Simulation summary

## MnCo3Ga4 in P4/mmm
LDA results
formation energy per atom: -0.28 eV atom⁻¹